Calculated properties

ordered Ta0.5Nb0.5Pt4 (P4/m)
functional: MS0
energy of formation: -0.59 eV/atom

Mg2Os2P (P4/mbm)
functional: PBEsol
bulk modulus: 157 GPa

calcium lanthanum selenide CaLaSe2 (P4/mmm)
functional: r2SCAN
density of states within about 0.2 eV of the Fermi level: 0.334 states/eV per atom
mean Fermi velocity: 7.012 10⁵ m/s
Drude plasma energy (mean over directions): 4.197 eV
Drude plasma energy (in the basal plane): 4.303 eV
Drude plasma energy (along c): 3.978 eV
resistivity times mean free path, ρλ (mean over directions): 20.71 10⁻¹⁶ Ω m²

intermetallic RuAl2 (I4/mmm), uniaxial strain ∥ [001]: +1.5%
functional: PET-OMAD-S (machine-learned potential)
volume: 13.8 Å³/atom

Pb2HgSe2Te (P-3m1)
functional: PBEsol
volume: 27.9 Å³/atom

YHfGa6 (P4/mmm)
functional: MS2
energy of formation: -0.53 eV/atom

Ti4STe7 (P3m1)
functional: LDA
remark: doubtful: it includes the strain energy of another functional's geometry
energy of formation: -0.64 eV/atom

ordered Ge0.2Si0.8C (R3m)
functional: PBEsol
volume: 10.6 Å³/atom

CsBi2F7 (Cmmm), at 2.5 GPa
functional: HSE06
calculated smallest direct gap: 4.965 eV

intermetallic NbZr4Zn3 (P4/mmm)
functional: HSE06
density of states within about 0.2 eV of the Fermi level: 0.606 states/eV per atom

intermetallic AuMgCuZn (F-43m)
functional: HSE06
calculated band gap: 0.00 eV

AlCu2InS2Se2 (P1)
functional: r2SCAN
volume: 21.3 Å³/atom